Q: What does LAK on r2SCAN geometries give for an H atom (neighbours Zn at 1.66 Å (which has 3 O), Zn at 1.69 Å (2 O); nearest O at 2.63 and 2.93 Å) at an O vacancy holding one H (charge -1; as H on metal; the missing O was bonded to 1 Ga and 2 Zn; nearest metals Zn at 1.4 Å, Ga at 1.6 Å, Zn at 2.3 Å, Zn at 3.2 Å and Zn at 3.3 Å) in amorphous oxide of Ga and Zn in the atomic ratio 1:2 (remark: such values missed their lab check, which had only other elements; a learned potential made the glass; metals trap two of the electrons, and in HSE06 such forms are almost never as stable as charge +1)?
A: The ²H QCC (C_Q) is 0.065 MHz and the asymmetry parameter η of the electric field gradient tensor is 0.41.

Q: What does DFT-HSE06 give for an O-vacancy defect near the HfO₂(100) (orthorhombic)/Al₂O₃ (amorphous) interface (1.9 Å into the amorphous Al2O3 from interface 2, at a site bonded to 3 Al) (remark: one site in one model)?
A: The net spin moment, q = +1 is 1 μB, the d(Al–Al), shortest across the vacancy in the +1 charge state is 2.92 Å and the Hirshfeld spin moment of the Al atom carrying the most spin, charge state +1 is 0.38 μB.